First-principles data

We ran PBEsol on HSE06 geometries on the La_Al–La_Al pair in alpha-Al2O3 (charge -1, spin 1/2, about C1 symmetry, nucleus: Al with 6 O at 1.81 to 1.99 Å, 3.86 Å from the atom with the most spin) (remark: the isotropic part lacks core polarization) and found that its isotropic ²⁷Al hyperfine coupling a is 78.3 MHz and its axial ²⁷Al hyperfine coupling b (A∥ = a + 2b) is 1.10 MHz. We ran DD-PBE0 on HSE06 geometries on the Mg_Al–Hf_Al pair in wurtzite AlN (P63mc) (charge -1, spin 1/2, about Cs symmetry, nucleus: Al with 4 N at 1.87 to 1.91 Å, 3.25 Å from the atom with the most spin) (remark: the isotropic part lacks core polarization) and found that its isotropic ²⁷Al hyperfine coupling a is 39.3 MHz and its axial ²⁷Al hyperfine coupling b (A∥ = a + 2b) is 1.77 MHz.